- tetragonal Ba₂Ag₂SeTeCl₂ (P4mm): PET-MAD-S 1.6+D3(BJ) (machine-learned potential) polycrystalline shear modulus in the Voigt-Reuss-Hill approximation 17.71 GPa, aggregate Young's modulus Y (VRH) 46.02 GPa, elastic stiffness coefficient c11 68.42 GPa, elastic stiffness coefficient c12 25.56 GPa, elastic stiffness coefficient c13 29.60 GPa, elastic stiffness coefficient c33 43.96 GPa
- Hf2C (P-31m): SG4 (remark: without LO-TO splitting) ω_max(Γ) 583 cm⁻¹
- cubic Sr₂AuAs (Fm3̄m), constrained to the Ba₂AuAs lattice: PET-OMat-S (machine-learned potential) (remark: without LO-TO splitting) ω_max(Γ) 97 cm⁻¹
- tetragonal NaGaO₂ (I4̄2d): HISS (remark: without LO-TO splitting) ω_max(Γ) 785 cm⁻¹
- tetragonal Y₂CuIr (P4/mmm): optB88-vdW (remark: doubtful: it includes the strain energy of another functional's geometry) ΔH_mix relative to YIr (Pm3̄m) and YCu (Pm3̄m) -41.09 meV per atom
- SiGe (P3m1), +4.5% biaxial strain in the (0001) plane: Tersoff (force field) strain energy 49.63 meV per atom, mean biaxial stress (tension positive) 7.713 GPa
- PtCu (Pm-3m): OFR2 N(E) within ~0.2 eV of E_F 1.262 states/eV per atom, mean magnitude of the group velocity on the Fermi surface 2.934 10⁵ m/s
- orthorhombic ordered In₀.₇₅Ga₀.₂₅P₀.₅As₀.₅ (Amm2), [100], [010] shear strain component = +1.12%: DFT (LDA) strain energy 0.220 meV per atom, stress in shear 0.251 GPa
- orthorhombic ordered Ba₀.₅Ca₀.₅Ag₂Si₂ (Cmmm): hybrid DFT (HSE06) lowest optical phonon frequency at Γ (imaginary shown as negative) 72.23 cm⁻¹
- K4H2ClBr (P2/m), +3% biaxial strain in the (001) plane: DFT (r2SCAN) strain energy 4.016 meV per atom, mean biaxial stress (tension positive) 0.725 GPa
- tetragonal Fr₂WOCl₅ (I4mm), +3% biaxial strain parallel to (001): DFT (r2SCAN) (remark: doubtful: the average over energy may be far from the value at the Fermi level itself, and can even change the other way) N(E) within ~0.2 eV of E_F 0.554 states/eV per atom
- cubic YNi₄Cu (F4̄3m): SevenNet-0 (machine-learned potential) (remark: without LO-TO splitting) ω_max(Γ) 318 cm⁻¹